{"formula": "TaNb2N3", "sg": "P4/mmm", "xc": "MS1", "volume [Å³ per atom]": 13}
{"formula": "monoclinic Cs2Al2P2S", "sg": "#12", "xc": "DFT-PBEsol", "bulk modulus [GPa]": 31}
{"formula": "monoclinic lithium metathiogermanate", "sg": "#9", "xc": "MACE-MPA-0 (machine-learned potential)", "shear modulus (Hill average) [GPa]": 15.28, "Young's modulus (Hill average) [GPa]": 39.46, "Poisson's ratio (Hill average)": 0.292, "longitudinal speed of sound in a polycrystal [km/s]": 4.620, "transverse speed of sound in a polycrystal [km/s]": 2.506, "elastic Debye temperature [K]": 302.8}
{"formula": "orthorhombic TiMo2Sn", "sg": "#40", "xc": "SevenNet-0 (machine-learned potential)", "remark": "without LO-TO splitting", "top optical phonon [cm⁻¹]": 248}
{"formula": "trigonal Ti2CuAl3", "sg": "#156", "xc": "PET-OMat-S (machine-learned potential)", "volume [Å³ per atom]": 16}
{"formula": "orthorhombic LaAgPdAu", "sg": "#47", "case": "at the lattice parameters of LaRhPdAu", "xc": "DFT-r2SCAN", "mean distance to the nearest neighbour [Å]": 2.903, "mean distance from the Ag site to its 12 nearest neighbours [Å]": 2.994}
{"formula": "Sc3In3GaN7", "sg": "R3m", "xc": "PET-OMat-S (machine-learned potential)", "energy of formation [eV per atom]": -0.7}
{"formula": "monoclinic Y2SeS2", "sg": "#12", "xc": "DFT-PBEsol", "volume [Å³ per atom]": 26}
{"formula": "orthorhombic B3AlP3As", "sg": "#38", "xc": "MACE-MPA-0 (machine-learned potential)", "volume [Å³ per atom]": 14}
{"formula": "monoclinic Pb6Se3S2", "sg": "#12", "xc": "DFT-PBEsol", "bulk modulus [GPa]": 38}
{"formula": "hexagonal NbAu2", "sg": "#191", "xc": "WC", "density of states within about 0.2 eV of the Fermi level [states/eV per atom]": 0.322, "mean Fermi velocity [10⁵ m/s]": 6.020}
{"formula": "rhombohedral CuSnBiTe", "sg": "#160", "xc": "DFT-PBEsol", "density of states within about 0.2 eV of the Fermi level [states/eV per atom]": 0.148, "shear modulus (Hill average) [GPa]": 16.90, "Young's modulus (Hill average) [GPa]": 45.25, "elastic constant C11 [GPa]": 76.69, "elastic constant C12 [GPa]": 36.85, "elastic constant C13 [GPa]": 27.77}
{"formula": "monoclinic LuAlNb2O8", "sg": "#8", "xc": "r2SCAN+D3(BJ)", "mean electron mass [electron masses]": 1.25}
{"formula": "KGaH", "sg": "R-3m", "xc": "OFR2", "energy of formation [eV per atom]": -0.2}
{"formula": "orthorhombic Ti2AgAl3", "sg": "#65", "xc": "EAM (force field)", "remark": "doubtful: it relaxed to a cell whose proportions differ from the given one's by over 8%", "volume [Å³ per atom]": 17}
{"formula": "SrPbHf2S6", "sg": "Imm2", "xc": "DFT-r2SCAN", "bulk modulus [GPa]": 80}
{"formula": "InGa7Sb8", "sg": "F-43m", "xc": "DFT-PBEsol", "bulk modulus [GPa]": 50}
{"formula": "orthorhombic chromium tetraboride", "sg": "#71", "xc": "DFT-HSE06", "energy of formation [eV per atom]": -0.1}
{"formula": "monoclinic SrMg4O5", "sg": "#12", "xc": "MACE-MPA-0 (machine-learned potential)", "elastic Debye temperature [K]": 609.2}
{"formula": "orthorhombic BaSr2S3", "sg": "#71", "xc": "DFT (LDA)", "remark": "without LO-TO splitting", "top optical phonon [cm⁻¹]": 229}
{"formula": "orthorhombic SrPt3O6", "sg": "#65", "xc": "DFT-r2SCAN", "density [g/cm³]": 10.25, "mean distance to the nearest neighbour [Å]": 2.054, "lattice constant a [Å]": 7.352, "lattice constant b [Å]": 10.40, "lattice constant c [Å]": 3.256, "mean distance from the Sr site to its 8 nearest neighbours [Å]": 2.506}
{"formula": "cubic NbRu2Al", "sg": "#225", "case": "uniaxially strained by +1.6% along [001]", "xc": "WC", "density of states within about 0.2 eV of the Fermi level [states/eV per atom]": 0.076}
{"formula": "monoclinic MnHgSeTe", "sg": "#8", "xc": "DFT-r2SCAN", "elastic Debye temperature [K]": 155.1}
{"formula": "Eu2NiPdZn2Al4", "sg": "Amm2", "xc": "r2SCAN+SOC", "net moment [μB per atom]": 1.4}
{"formula": "orthorhombic CsSnH", "sg": "#40", "xc": "optB86b-vdW", "volume [Å³ per atom]": 33}
{"formula": "In3Ga3Al2Sb8", "sg": "R3m", "xc": "DFT-HSE06", "calculated smallest direct gap [eV]": 0.421}
{"formula": "tetragonal Sc2CoIn", "sg": "#123", "xc": "WC", "remark": "doubtful: it includes the strain energy of another functional's geometry", "energy of formation [eV per atom]": -0.4}
{"formula": "orthorhombic Sc3NiCu2", "sg": "#65", "case": "pressurized to 4 GPa", "xc": "DFT-r2SCAN", "remark": "without LO-TO splitting", "top optical phonon [cm⁻¹]": 255}
{"formula": "trigonal InAl2NP2", "sg": "#156", "case": "pressurized to 4 GPa", "xc": "DFT-PBEsol", "volume [Å³ per atom]": 18}
{"formula": "monoclinic BeZn3Se4", "sg": "#6", "case": "biaxial ε_∥ = +0.8%, (010) plane", "xc": "DFT-r2SCAN", "static permittivity": 9}
{"formula": "rhombohedral ordered In0.5Al0.5As0.75P0.25", "sg": "#160", "xc": "r2SCAN+SOC", "remark": "doubtful: it includes the strain energy of another functional's geometry", "energy of formation [eV per atom]": -0.5}
{"formula": "orthorhombic ordered Ta0.5Nb0.5Mo4", "sg": "#65", "case": "biaxial ε_∥ = +1%, (001) plane", "xc": "BEEF-vdW", "energy relative to the unstrained cell [meV/atom]": 3.151, "mean in-plane stress, positive in tension [GPa]": 3.488}